We ran r²SCAN on the (001) facet of indium aluminum antimonide In2AlSb3 (space group I-4m2) and found that its surface energy γ is 0.62 J m-2.

When the (02-21) surface of PKU-5 (Al4B6O15) is calculated with r2SCAN+rVV10, the surface energy γ is 1.36 J m-2.

We ran r²SCAN on the (113) surface of Sc3Ni3Zn (space group Cmcm) (no spin) and found that its surface energy γ is 1.63 J m-2.

We ran r²SCAN on the (001) facet of calcium neodymium tantalum oxide Ca2NdTaO6 (space group P2_1) and found that its surface energy γ is 1.21 J m-2.

When the (112) facet of scandium nickel iridium silicide ScNiIrSi3 (space group I4/mmm) (without spin polarization) is calculated with r²SCAN, the surface energy γ is 1.59 J m-2.

When the (111) facet of Hf-Mo-Al compound HfMoAl6 (space group P4/mmm) is calculated with r²SCAN, the surface energy γ is 1.67 J m-2.

When Ba2GeTe4(010) surface (space group Ama2) is calculated with r²SCAN (remark: perhaps lowered by a distortion), the surface energy γ is 0.35 J m-2.

We ran r2SCAN+rVV10 on the (112) facet of Hf-Be-Bi compound HfBeBi (space group P4/nmm) (remark: perhaps lowered by a distortion) and found that its surface energy γ is 0.37 J m-2.

We ran r2SCAN+rVV10 on the (10-11) facet of yttrium bismuth sulfide YBi3S6 (space group R-3) and found that its surface energy γ is 0.47 J m-2.

When the (10-17) facet of indium selenide In3Se (space group R-3m) is calculated with r2SCAN+rVV10, the surface energy γ is 0.49 J m-2.

When the (210) facet of Zn-Al compound ZnAl3 (space group Pm-3m) is calculated with r²SCAN, the surface energy γ is 1.01 J m-2.

When the (110) surface of Li2Pd3B (space group P4332) is calculated with r²SCAN, the surface energy γ is 1.21 J m-2.

When the (10-10) surface of Sc3AlN2 (space group P63/mmc) is calculated with GGA-PBEsol, the surface energy γ is 1.45 J m-2.

When MgB9N(20-25) surface (space group R-3m) is calculated with r²SCAN, the surface energy γ is 3.10 J m-2.

We ran r²SCAN on Mg2SnGeN4(210) surface (space group Pc) (remark: may be polar) and found that its surface energy γ is 1.84 J m-2.

When the (110) facet of Y-Pd-Ga compound Y4Pd3Ga16 (space group P4/mmm) is calculated with GGA-PBEsol, the surface energy γ is 1.14 J m-2.

We ran r²SCAN on the (110) facet of iron aluminum boride Fe21Al2B6 (space group Fm-3m) and found that its surface energy γ is 2.50 J m-2.

We ran r2SCAN+rVV10 on CuHg2BS4(110) surface (space group I-4) and found that its surface energy γ is 0.51 J m-2.

When RbLa2Ti2TaO10(110) surface (space group P4mm) is calculated with r²SCAN, the surface energy γ is 1.23 J m-2.

When the (001) facet of zirconium nitride Zr8N5 (space group P-4m2) is calculated with r²SCAN, the surface energy γ is 1.66 J m-2.

When BaPb(BO3)2(01-12) surface (space group R-3) is calculated with r²SCAN, the surface energy γ is 0.66 J m-2.

When the (21-31) surface of RbAg3Al2 (space group P6/mmm) is calculated with r²SCAN, the surface energy γ is 0.59 J m-2.

When the (112) facet of Ca-Cu-Cd compound CaCuCd2 (space group Cmcm) is calculated with r²SCAN, the surface energy γ is 0.86 J m-2.

When the (210) surface of AlTa4Te8 (space group F-43m) is calculated with r²SCAN, the surface energy γ is 0.40 J m-2.